Simulation summary

compound & symmetry & case & theory & remark & result \\
\hline
hafnia & #29 & Hf-vacancy-assisted migration of Hf-site Ti, path: the lowest for long-range travel along one line, charge -4 & r2SCAN & a rival form or path lies close; not checked against measurements & migration energy E$_{m}$ at ΔV/V$_{0}$ = -1.5% (hydrostatic) 2.347 eV; migration energy E$_{m}$ at ΔV/V$_{0}$ = +1.5% (hydrostatic) 2.507 eV; activation energy for migration under -2% biaxial strain in the (001) plane 2.151 eV; E$_{m}$ under [100] uniaxial stress at -1% strain 2.429 eV; E$_{m}$ under [100] uniaxial stress at +1% strain 2.457 eV \\
wurtzite GaN & P63mc & F migration by the interstitial mechanism, path: the lowest for long-range travel along one line, charge -1 & r2SCAN & a rival form or path lies close; not checked against measurements & migration energy E$_{m}$ at ΔV/V$_{0}$ = -1.5% (hydrostatic) 2.003 eV; migration energy E$_{m}$ at ΔV/V$_{0}$ = +1.5% (hydrostatic) 1.916 eV; activation energy for migration under -2% biaxial strain in the (001) plane 2.454 eV; activation energy for migration under +2% biaxial strain in the (001) plane 1.522 eV; E$_{m}$ under [100] uniaxial stress at -1% strain 2.037 eV; E$_{m}$ under [100] uniaxial stress at +1% strain 1.878 eV \\
fcc aluminum & - & Al-vacancy-assisted migration of Al-site Si, path: the lowest for long-range travel & PBEsol & a rival form or path lies close; this method missed its lab check & migration energy E$_{m}$ at ΔV/V$_{0}$ = -1.5% (hydrostatic) 0.571 eV; migration energy E$_{m}$ at ΔV/V$_{0}$ = +1.5% (hydrostatic) 0.523 eV; migration energy at -2% biaxial strain in the (111) plane for the most favorable orientation 0.551 eV; migration energy at +2% biaxial strain in the (111) plane for the most favorable orientation 0.486 eV; diffusion barrier for the most favourable orientation under uniaxial [100] loading, strain -1% 0.541 eV; diffusion barrier for the most favourable orientation under uniaxial [100] loading, strain +1% 0.513 eV \\
nickel & #225 & N$_{\mathrm{i}}$ migration, path: the lowest for long-range travel & RPBE & this method missed its lab check & migration energy E$_{m}$ at ΔV/V$_{0}$ = -1.5% (hydrostatic) 1.285 eV; migration energy E$_{m}$ at ΔV/V$_{0}$ = +1.5% (hydrostatic) 1.214 eV; migration energy at -2% biaxial strain in the (111) plane for the most favorable orientation 1.211 eV; migration energy at +2% biaxial strain in the (111) plane for the most favorable orientation 0.977 eV; diffusion barrier for the most favourable orientation under uniaxial [100] loading, strain -1% 1.246 eV; diffusion barrier for the most favourable orientation under uniaxial [100] loading, strain +1% 1.235 eV \\
monoclinic zirconium dioxide & #14 & As$_{\mathrm{i}}$ migration, path: the lowest for long-range travel within one plane, charge -1 & r2SCAN & a rival form or path lies close; not checked against measurements & migration energy E$_{m}$ at ΔV/V$_{0}$ = -1.5% (hydrostatic) 2.073 eV; migration energy E$_{m}$ at ΔV/V$_{0}$ = +1.5% (hydrostatic) 1.450 eV; activation energy for migration under +2% biaxial strain in the (001) plane 1.702 eV; E$_{m}$ under [100] uniaxial stress at -1% strain 1.901 eV; E$_{m}$ under [100] uniaxial stress at +1% strain 1.660 eV \\
IGZO & #10 & Be$_{\mathrm{i}}$ migration, with its cations ordered, path: the lowest for long-range travel along one line, charge +2 & r2SCAN & a rival form or path lies close; not checked against measurements & migration energy E$_{m}$ at ΔV/V$_{0}$ = -1.5% (hydrostatic) 1.230 eV; migration energy E$_{m}$ at ΔV/V$_{0}$ = +1.5% (hydrostatic) 1.148 eV; activation energy for migration under -2% biaxial strain in the (001) plane 1.453 eV; activation energy for migration under +2% biaxial strain in the (001) plane 0.929 eV; E$_{m}$ under [100] uniaxial stress at -1% strain 1.234 eV; E$_{m}$ under [100] uniaxial stress at +1% strain 1.144 eV \\
anatase titania & #141 & Ti-vacancy-assisted migration of Ti-site W, path: the lowest for long-range travel along one line, charge -2 & r2SCAN & a rival form or path lies close; not checked against measurements & migration energy E$_{m}$ at ΔV/V$_{0}$ = -1.5% (hydrostatic) 2.759 eV; migration energy E$_{m}$ at ΔV/V$_{0}$ = +1.5% (hydrostatic) 2.686 eV; activation energy for migration under -2% biaxial strain in the (001) plane 2.251 eV; activation energy for migration under +2% biaxial strain in the (001) plane 3.123 eV; diffusion barrier for the most favourable orientation under uniaxial [100] loading, strain -1% 2.630 eV; diffusion barrier for the most favourable orientation under uniaxial [100] loading, strain +1% 2.821 eV \\
diamond (carbon) & - & Sb$_{\mathrm{i}}$ migration, path: the lowest for long-range travel, charge 0 & r2SCAN & a rival form or path lies close; this method missed its lab check & migration energy E$_{m}$ at ΔV/V$_{0}$ = -1.5% (hydrostatic) 5.964 eV; migration energy E$_{m}$ at ΔV/V$_{0}$ = +1.5% (hydrostatic) 5.861 eV; migration energy at -2% biaxial strain in the (001) plane for the most favorable orientation 5.986 eV; migration energy at +2% biaxial strain in the (001) plane for the most favorable orientation 5.819 eV; diffusion barrier for the most favourable orientation under uniaxial [110] loading, strain -1% 5.702 eV; diffusion barrier for the most favourable orientation under uniaxial [110] loading, strain +1% 5.853 eV \\
beta-silicon nitride & - & S$_{\mathrm{i}}$ migration, path: the lowest for long-range travel along one line, charge -2 & r2SCAN & a rival form or path lies close; not checked against measurements & migration energy E$_{m}$ at ΔV/V$_{0}$ = -1.5% (hydrostatic) 0.139 eV; migration energy E$_{m}$ at ΔV/V$_{0}$ = +1.5% (hydrostatic) 0.143 eV; activation energy for migration under -2% biaxial strain in the (001) plane 0.141 eV; activation energy for migration under +2% biaxial strain in the (001) plane 0.126 eV; diffusion barrier for the most favourable orientation under uniaxial [100] loading, strain -1% 0.122 eV; diffusion barrier for the most favourable orientation under uniaxial [100] loading, strain +1% 0.112 eV \\
diamond-cubic germanium & #227 & Cr$_{\mathrm{i}}$ migration, path: the lowest for long-range travel, charge +1 & r2SCAN & this method missed its lab check & migration energy E$_{m}$ at ΔV/V$_{0}$ = -1.5% (hydrostatic) 0.427 eV; migration energy E$_{m}$ at ΔV/V$_{0}$ = +1.5% (hydrostatic) 0.353 eV; migration energy at -2% biaxial strain in the (001) plane for the most favorable orientation 0.458 eV; migration energy at +2% biaxial strain in the (001) plane for the most favorable orientation 0.329 eV; diffusion barrier for the most favourable orientation under uniaxial [110] loading, strain -1% 0.396 eV; diffusion barrier for the most favourable orientation under uniaxial [110] loading, strain +1% 0.366 eV \\
diamond cubic Si & Fd-3m & B migration by the vacancy mechanism, path: the lowest for long-range travel, on Si's site, paired with a vacancy of Si, charge -1 & r2SCAN & a rival form or path lies close; this method missed its lab check & migration energy E$_{m}$ at ΔV/V$_{0}$ = -1.5% (hydrostatic) 2.136 eV; migration energy E$_{m}$ at ΔV/V$_{0}$ = +1.5% (hydrostatic) 2.318 eV; migration energy at -2% biaxial strain in the (001) plane for the most favorable orientation 2.005 eV; migration energy at +2% biaxial strain in the (001) plane for the most favorable orientation 2.375 eV; diffusion barrier for the most favourable orientation under uniaxial [110] loading, strain -1% 2.072 eV; diffusion barrier for the most favourable orientation under uniaxial [110] loading, strain +1% 2.162 eV \\
tetragonal germania & - & O-vacancy-assisted migration of O-site N, path: the lowest for long-range travel, charge +1 & r2SCAN & a rival form or path lies close; not checked against measurements & migration energy E$_{m}$ at ΔV/V$_{0}$ = -1.5% (hydrostatic) 2.583 eV; migration energy E$_{m}$ at ΔV/V$_{0}$ = +1.5% (hydrostatic) 2.574 eV; activation energy for migration under -2% biaxial strain in the (001) plane 2.466 eV; activation energy for migration under +2% biaxial strain in the (001) plane 2.615 eV; diffusion barrier for the most favourable orientation under uniaxial [100] loading, strain -1% 2.519 eV; diffusion barrier for the most favourable orientation under uniaxial [100] loading, strain +1% 2.543 eV \\
δ-titanium mononitride & - & Ti-vacancy-assisted migration of Ti-site Nb, path: the lowest for long-range travel & PBEsol & a rival form or path lies close; not checked against measurements & migration energy E$_{m}$ at ΔV/V$_{0}$ = -1.5% (hydrostatic) 4.965 eV; migration energy E$_{m}$ at ΔV/V$_{0}$ = +1.5% (hydrostatic) 4.661 eV; migration energy at -2% biaxial strain in the (001) plane for the most favorable orientation 4.770 eV; migration energy at +2% biaxial strain in the (001) plane for the most favorable orientation 4.084 eV; diffusion barrier for the most favourable orientation under uniaxial [100] loading, strain -1% 4.675 eV; diffusion barrier for the most favourable orientation under uniaxial [100] loading, strain +1% 4.663 eV \\
hexagonal La2O3 & P-3m1 & Na migration by the interstitial mechanism, path: the lowest for long-range travel within one plane, charge +1 & r2SCAN & not checked against measurements & migration energy E$_{m}$ at ΔV/V$_{0}$ = -1.5% (hydrostatic) 1.804 eV; migration energy E$_{m}$ at ΔV/V$_{0}$ = +1.5% (hydrostatic) 1.449 eV; activation energy for migration under +2% biaxial strain in the (001) plane 1.813 eV; diffusion barrier for the most favourable orientation under uniaxial [100] loading, strain -1% 1.584 eV; diffusion barrier for the most favourable orientation under uniaxial [100] loading, strain +1% 1.606 eV \\
4H-silicon carbide & - & Si-vacancy-assisted migration of Si-site P, path: the lowest for long-range travel within one plane, charge -2 & r2SCAN & a rival form or path lies close; the supercell may bias an open shell's anisotropy; not checked against measurements & migration energy E$_{m}$ at ΔV/V$_{0}$ = -1.5% (hydrostatic) 3.400 eV; migration energy E$_{m}$ at ΔV/V$_{0}$ = +1.5% (hydrostatic) 3.423 eV; activation energy for migration under -2% biaxial strain in the (001) plane 3.303 eV; activation energy for migration under +2% biaxial strain in the (001) plane 3.452 eV; diffusion barrier for the most favourable orientation under uniaxial [100] loading, strain -1% 3.303 eV; diffusion barrier for the most favourable orientation under uniaxial [100] loading, strain +1% 3.407 eV \\
hcp ruthenium metal & - & Ru-vacancy-assisted migration of Ru-site Zr, path: the lowest for long-range travel & PBEsol & a rival form or path lies close; this method missed its lab check & migration energy E$_{m}$ at ΔV/V$_{0}$ = -1.5% (hydrostatic) 2.748 eV; migration energy E$_{m}$ at ΔV/V$_{0}$ = +1.5% (hydrostatic) 2.566 eV; activation energy for migration under -2% biaxial strain in the (001) plane 2.759 eV; activation energy for migration under +2% biaxial strain in the (001) plane 2.499 eV; diffusion barrier for the most favourable orientation under uniaxial [100] loading, strain -1% 2.628 eV; diffusion barrier for the most favourable orientation under uniaxial [100] loading, strain +1% 2.585 eV \\
α-aluminum oxide & - & C$_{\mathrm{i}}$ migration, path: the lowest for long-range travel, charge -2 & r2SCAN & not checked against measurements & migration energy E$_{m}$ at ΔV/V$_{0}$ = -1.5% (hydrostatic) 2.211 eV; migration energy E$_{m}$ at ΔV/V$_{0}$ = +1.5% (hydrostatic) 2.039 eV; activation energy for migration under -2% biaxial strain in the (001) plane 2.090 eV; activation energy for migration under +2% biaxial strain in the (001) plane 2.163 eV; diffusion barrier for the most favourable orientation under uniaxial [100] loading, strain -1% 2.033 eV; diffusion barrier for the most favourable orientation under uniaxial [100] loading, strain +1% 2.060 eV \\
BN & F-43m & W migration by the interstitial mechanism, path: the lowest for long-range travel, charge +2 & r2SCAN & a rival form or path lies close; not checked against measurements & migration energy E$_{m}$ at ΔV/V$_{0}$ = -1.5% (hydrostatic) 1.945 eV; migration energy E$_{m}$ at ΔV/V$_{0}$ = +1.5% (hydrostatic) 2.090 eV; migration energy at -2% biaxial strain in the (001) plane for the most favorable orientation 1.923 eV; migration energy at +2% biaxial strain in the (001) plane for the most favorable orientation 2.175 eV; diffusion barrier for the most favourable orientation under uniaxial [110] loading, strain -1% 2.279 eV; diffusion barrier for the most favourable orientation under uniaxial [110] loading, strain +1% 2.398 eV \\
hcp titanium & - & Ti-vacancy-assisted migration of Ti-site Si, path: the lowest for long-range travel within one plane & PBEsol & a rival form or path lies close; this method missed its lab check & migration energy E$_{m}$ at ΔV/V$_{0}$ = -1.5% (hydrostatic) 1.166 eV; migration energy E$_{m}$ at ΔV/V$_{0}$ = +1.5% (hydrostatic) 1.097 eV; activation energy for migration under -2% biaxial strain in the (001) plane 1.290 eV; activation energy for migration under +2% biaxial strain in the (001) plane 0.966 eV; diffusion barrier for the most favourable orientation under uniaxial [100] loading, strain -1% 1.100 eV; diffusion barrier for the most favourable orientation under uniaxial [100] loading, strain +1% 1.105 eV \\
tetragonal rutile stannic oxide & - & O-vacancy-assisted migration of O-site F, path: the lowest for long-range travel, charge +3 & r2SCAN & the pair may not be bound; a rival form or path lies close; not checked against measurements & migration energy E$_{m}$ at ΔV/V$_{0}$ = -1.5% (hydrostatic) 1.487 eV; migration energy E$_{m}$ at ΔV/V$_{0}$ = +1.5% (hydrostatic) 1.502 eV; activation energy for migration under -2% biaxial strain in the (001) plane 1.448 eV; activation energy for migration under +2% biaxial strain in the (001) plane 1.520 eV; diffusion barrier for the most favourable orientation under uniaxial [100] loading, strain -1% 1.442 eV; diffusion barrier for the most favourable orientation under uniaxial [100] loading, strain +1% 1.450 eV \\
zinc-blende GaAs & F-43m & P migration by the interstitial mechanism, path: the lowest for long-range travel, charge +1 & r2SCAN & a rival form or path lies close; this method missed its lab check & migration energy E$_{m}$ at ΔV/V$_{0}$ = -1.5% (hydrostatic) 0.661 eV; migration energy E$_{m}$ at ΔV/V$_{0}$ = +1.5% (hydrostatic) 0.667 eV; migration energy at -2% biaxial strain in the (001) plane for the most favorable orientation 0.868 eV; diffusion barrier for the most favourable orientation under uniaxial [110] loading, strain -1% 0.702 eV; diffusion barrier for the most favourable orientation under uniaxial [110] loading, strain +1% 0.665 eV \\
wurtzite AlN & P63mc & Ca migration by the interstitial mechanism, path: the lowest for long-range travel within one plane, charge +2 & r2SCAN & a rival form or path lies close; not checked against measurements & migration energy E$_{m}$ at ΔV/V$_{0}$ = -1.5% (hydrostatic) 0.710 eV; migration energy E$_{m}$ at ΔV/V$_{0}$ = +1.5% (hydrostatic) 0.748 eV; activation energy for migration under -2% biaxial strain in the (001) plane 0.397 eV; activation energy for migration under +2% biaxial strain in the (001) plane 1.086 eV; diffusion barrier for the most favourable orientation under uniaxial [100] loading, strain -1% 0.669 eV; diffusion barrier for the most favourable orientation under uniaxial [100] loading, strain +1% 0.800 eV \\
bcc niobium metal & - & Nb-vacancy-assisted migration of Nb-site Ge, path: the lowest for long-range travel & PBEsol & this method makes the host too soft in shear; an unconfirmed saddle; this method missed its lab check & migration energy E$_{m}$ at ΔV/V$_{0}$ = -1.5% (hydrostatic) 0.637 eV; migration energy E$_{m}$ at ΔV/V$_{0}$ = +1.5% (hydrostatic) 0.569 eV; migration energy at -2% biaxial strain in the (110) plane for the most favorable orientation 0.611 eV; migration energy at +2% biaxial strain in the (110) plane for the most favorable orientation 0.591 eV; diffusion barrier for the most favourable orientation under uniaxial [100] loading, strain -1% 0.622 eV; diffusion barrier for the most favourable orientation under uniaxial [100] loading, strain +1% 0.619 eV \\
B31 nickel monosilicide & - & Ni-vacancy-assisted migration of Ni-site Ru, path: the lowest for long-range travel along one line & PBEsol & a rival form or path lies close; not checked against measurements & migration energy E$_{m}$ at ΔV/V$_{0}$ = -1.5% (hydrostatic) 2.945 eV; migration energy E$_{m}$ at ΔV/V$_{0}$ = +1.5% (hydrostatic) 2.863 eV; activation energy for migration under -2% biaxial strain in the (001) plane 2.841 eV; E$_{m}$ under [100] uniaxial stress at -1% strain 2.874 eV; E$_{m}$ under [100] uniaxial stress at +1% strain 2.915 eV \\